r2SCAN meta-GGA gives Co2ZnSn (space group Fm-3m) (remark: without LO-TO splitting) a highest optical phonon frequency at Γ of 229 cm⁻¹.
PET-OMat-S (machine-learned potential) predicts that CrB-type ScSi (space group Cmcm) (at 5 GPa) (remark: without LO-TO splitting) has a highest optical phonon frequency at Γ of 408 cm⁻¹.
DFT (PBEsol) gives hexagonal Ca₂GeSnZn₂ (space group No. 187) (on the lattice of Sr2Zn2GeSn) (remark: without LO-TO splitting) a highest optical phonon frequency at Γ of 215 cm⁻¹.
HSE06 hybrid DFT predicts that rhombohedral BeMg₃STe₃ (space group No. 160) (remark: without LO-TO splitting) has a highest optical phonon frequency at Γ of 428 cm⁻¹.
r2SCAN meta-GGA predicts that tetragonal Bi₂O₂Te (bismuth oxytelluride) (space group No. 139) (+1.6% biaxial strain in the (110) plane, other dimensions held) (remark: without LO-TO splitting) has a highest optical phonon frequency at Γ of 388 cm⁻¹.
DFT-LDA gives rhombohedral ZrTe₂ (zirconium(IV) telluride) (space group No. 166) (-0.5% biaxial strain in the (0001) plane) (remark: without LO-TO splitting) a highest optical phonon frequency at Γ of 218 cm⁻¹.
MACE-MPA-0 (machine-learned potential) predicts that GaGe2Sb (space group I-42d) (at 4.5 GPa) (remark: without LO-TO splitting) has a highest optical phonon frequency at Γ of 283 cm⁻¹.
DFT (PBEsol) predicts that CdZnSeTe (space group R3m) (on the lattice of HgZnSeTe) (remark: without LO-TO splitting) has a highest optical phonon frequency at Γ of 181 cm⁻¹.
MACE-MPA-0 (machine-learned potential) gives FePS (space group P21/c) (remark: without LO-TO splitting) a highest optical phonon frequency at Γ of 387 cm⁻¹.
DFT (PBEsol) predicts that tetragonal indium gallium aluminum arsenide (In₂Ga₃AlAs₆) (space group No. 115) (remark: without LO-TO splitting) has a highest optical phonon frequency at Γ of 363 cm⁻¹.
MACE-MPA-0 (machine-learned potential) gives orthorhombic tungsten indium gallium oxide (W₂InGaO₈) (space group No. 44) (at 3 GPa) (remark: without LO-TO splitting) a highest optical phonon frequency at Γ of 736 cm⁻¹.
r2SCAN meta-GGA gives tetragonal hafnium palladium copper germanide (HfPdCuGe₂) (space group No. 119) (remark: without LO-TO splitting) a highest optical phonon frequency at Γ of 319 cm⁻¹.
BEEF-vdW gives tetragonal potassium magnesium cadmium arsenide (K₂MgCdAs₂) (space group No. 115) (remark: without LO-TO splitting) a highest optical phonon frequency at Γ of 249 cm⁻¹.
r2SCAN meta-GGA gives rhombohedral Ga₂InN₄Sb (space group No. 160) (remark: without LO-TO splitting) a highest optical phonon frequency at Γ of 655 cm⁻¹.
HISS predicts that trigonal AsCuS (space group No. 164) (-2.4% biaxial strain in the (10-10) plane) (remark: without LO-TO splitting) has a highest optical phonon frequency at Γ of 509 cm⁻¹.
HSE06 hybrid DFT gives hexagonal In-Y-Al compound InYAl (space group No. 194) (remark: without LO-TO splitting) a highest optical phonon frequency at Γ of 289 cm⁻¹.
DFT (PBEsol) predicts that orthorhombic AlAs₃Ga₃P (space group No. 25) (+0.5% biaxial strain in the (001) plane) (remark: without LO-TO splitting) has a highest optical phonon frequency at Γ of 412 cm⁻¹.
PET-OMAD-S (machine-learned potential) gives monoclinic cadmium platinum silicide (CdPt₂Si₂) (space group No. 12) (on the lattice of MgPt2Si2) (remark: without LO-TO splitting) a highest optical phonon frequency at Γ of 415 cm⁻¹.
r2SCAN meta-GGA gives orthorhombic LuAlO₃ (lutetium orthoaluminate) (space group No. 26) (remark: without LO-TO splitting) a highest optical phonon frequency at Γ of 838 cm⁻¹.
PET-OMat-S (machine-learned potential) predicts that orthorhombic La-Ag-Cu compound La₂AgCu₃ (space group No. 25) (remark: without LO-TO splitting) has a highest optical phonon frequency at Γ of 180 cm⁻¹.
PET-MAD-S 1.6 (machine-learned potential) gives tetragonal AgGa₂PSe₂ (space group No. 119) (remark: without LO-TO splitting) a highest optical phonon frequency at Γ of 357 cm⁻¹.
DFT (PBEsol) predicts that tetragonal La-Au-Cd compound LaAu₂Cd₂ (space group No. 139) (remark: without LO-TO splitting) has a highest optical phonon frequency at Γ of 144 cm⁻¹.
MACE-MPA-0 (machine-learned potential) gives orthorhombic ScNbO₄ (scandium orthoniobate) (space group No. 36) (remark: without LO-TO splitting) a highest optical phonon frequency at Γ of 929 cm⁻¹.
DFT (PBEsol) gives rhombohedral ordered Ba₀.₅Sr₀.₅Te (space group No. 160) (remark: without LO-TO splitting) a highest optical phonon frequency at Γ of 142 cm⁻¹.
DFT (PBEsol) gives tetragonal strontium cobalt germanide (SrCo₂Ge₂) (space group No. 139) (remark: without LO-TO splitting) a highest optical phonon frequency at Γ of 299 cm⁻¹.
DFT-LDA gives tetragonal strontium silver oxide (SrAgO₂) (space group No. 123) (-0.8% uniaxial strain along [001]) (remark: without LO-TO splitting) a highest optical phonon frequency at Γ of 593 cm⁻¹.
DFT (PBEsol) gives tetragonal aluminum selenide (Al₂Se₅) (space group No. 87) (+2% uniaxial strain along [100]) (remark: without LO-TO splitting) a highest optical phonon frequency at Γ of 401 cm⁻¹.
Stillinger-Weber (force field) gives tetragonal cadmium mercury zinc selenide (CdHg₂Zn₂Se₅) (space group No. 119) (+2% biaxial strain in the (001) plane) (remark: without LO-TO splitting) a highest optical phonon frequency at Γ of 313 cm⁻¹.
r2SCAN meta-GGA predicts that tetragonal Cu₂LaLuO₂Se₂ (space group No. 99) (remark: without LO-TO splitting) has a highest optical phonon frequency at Γ of 492 cm⁻¹.
MACE-MPA-0 (machine-learned potential) predicts that CuAu2AsS4 (space group I-42m) (remark: without LO-TO splitting) has a highest optical phonon frequency at Γ of 252 cm⁻¹.
r2SCAN meta-GGA gives monoclinic ordered MgS₀.₆Se₀.₄ (space group No. 8) (remark: without LO-TO splitting) a highest optical phonon frequency at Γ of 367 cm⁻¹.
DFT (PBEsol) predicts that monoclinic CdMg₃S₂Te₃Zn (space group No. 8) (-2.4% biaxial strain in the (001) plane, other dimensions held) (remark: without LO-TO splitting) has a highest optical phonon frequency at Γ of 369 cm⁻¹.